{"formula": "monoclinic GeMo₂O₇", "sg": "P2₁/c, no. 14", "xc": "r2SCAN+rVV10", "density ρ [g/cm3]": 5.86, "decomposition energy ΔEd (compound minus competing phases) [meV/atom]": 40, "energy of cohesion [eV per atom]": 5.62, "total DOS at the Fermi energy [per eV per atom]": 0.23}
{"formula": "monoclinic CaZn₃Fe₈O₁₆ (100) surface", "sg": "C2, no. 5", "xc": "r2SCAN+U", "E_vac − E_VBM [eV]": 4.8}